r2SCAN meta-GGA predicts that the Ag_Cu-C_i pair in Cu [Fm-3m] (cell with 108 lattice sites, defect–defect distance 4.04 Å, 1 bridging host atom, C 6-fold coordinated to Cu) has a d_min(C-Cu) of 1.90 Å.